{"compound": "non-crystalline In–Ga–Zn oxide with [In]:[Ga]:[Zn] = 1:2:1", "system": "O atom (bonded to 2 In, 1 Ga and 1 Zn; 3.93 Å from the defect) at interstitial H (charge -1; as a hydroxyl; nearest metals Ga at 2.4 Å, In at 2.5 Å, Ga at 2.8 Å, Ga at 2.9 Å and In at 3.0 Å)", "method": "LAK on r2SCAN geometries", "remark": "such values missed their lab check; a learned potential made the glass; it may ionize in a larger cell; metals trap two of the electrons, and in HSE06 such forms are almost never as stable as charge +1; includes a lasting rearrangement of the glass", "C_Q(¹⁷O) [MHz]": 3.31}